Calculated properties

Compound; Space group; Functional; Energy of formation [eV/atom]
orthorhombic MgTiNbSn; Ama2, orthorhombic; r²SCAN; -0.14